Computed values

Calculations on Si3O6Se in Cm, #8 with G0W0 with the Bethe-Salpeter equation (from r²SCAN) yield a calculated G0W0+BSE optical gap of 1.20 eV, a lowest direct exciton energy (G0W0+BSE) of 1.20 eV and a S1 exciton binding energy on the G₀W₀ band structure of 2.98 eV.

With r²SCAN+D4, we obtain for Bi3Te4 in R-3m an atomic volume of 34.8 Å3/atom.

With DFT-r2SCAN, we obtain for WVTi2C4 in I-4m2, #119 a formation energy of -0.65 eV per atom.

Calculations on the (312) surface of PtSr2 in I4/mcm, #140 with DFT-r2SCAN yield a surface energy γ of 0.54 J/m^2.

With Boltzmann equation in the hybrid HSE06, with Pb's mass set to 85.5, we obtain for Cu2PbO2 in C2/c, #15 (temperature: 300, mass of: Pb, mass: 85.5) a wave-like tunneling fraction of κL at 300 K from the HSE06 Boltzmann transport equation with one element's atomic mass altered of 5.47 %, a proportion of heat-carrying phonon scattering due to 4-phonon interactions at 300 K (Peierls-Boltzmann equation, HSE06 hybrid functional, one element assigned a different mass) of 13.4 %, a κL-weighted median phonon MFP at 300 K (HSE06 BTE, one element's atomic mass modified) of 24.6 nm, a HSE06 phonon BTE thermal conductivity in the a direction at 300 K with a modified mass for one atomic species of 4.69 W/m·K, a lattice thermal conductivity along the b axis at 300 K from the Boltzmann transport equation in HSE06 with the atomic mass of one element changed of 3.89 W/m·K and a lattice thermal conductivity along the c axis at 300 K (BTE, HSE06) with the atomic mass of one element altered of 3.42 W/m·K.

Calculations on B2O3 in I213 (at: H) with r²SCAN, harmonic yield a r2SCAN frequency of the lowest optical mode at Γ (negative values denote imaginary frequencies) of 36 cm⁻¹, an ω_max(Γ) (r2SCAN, no LO-TO splitting) of 1552 cm⁻¹, a minimum r2SCAN phonon frequency at cell-doubling zone-boundary points (negative if imaginary) of 5 cm⁻¹, a frequency of the most unstable phonon mode from r2SCAN (negative, or 0 if all modes are stable) of 0 cm⁻¹, a phonon cutoff frequency from r2SCAN of 1579 cm⁻¹ and a ⟨ωph⟩ (r2SCAN) of 716 cm⁻¹.

Calculations on InYTe2 in R-3m, #166 with DFT-HSE06 yield a calculated smallest direct band-gap energy Eg,dir of 1.24 eV and a calculated band gap including spin-orbit coupling of 0.16 eV.

Calculations on Sr2Ge in Fm-3m, #225 with DFT-r2SCAN yield a bulk modulus K of 30 GPa.

Calculations on GaIn6 in P21/c, #14 with DFT-r2SCAN yield a calculated density of 6.98 g/cm3, an E_coh of 2.46 eV per atom and a N(EF) of 0.41 per eV per atom.

With the Boltzmann equation for a metal (r²SCAN, scaled by Ziman's formula, with PBEsol's spin-orbit correction), we obtain for SnCuLi2 in F-43m, #216 (spin-orbit: if heavy) a r2SCAN Ziman electron-phonon resistivity at 77 K, SOC-corrected where applicable of 1.19 μΩ·cm.

With linear response in r²SCAN, we obtain for VTiC2 in Fd-3m, #227 an electron-phonon coupling constant of 0.56.

With r²SCAN+rVV10, we obtain for the (11-20) surface of C2H2B3N3 in R3m a surface energy γ of 3.71 J/m^2.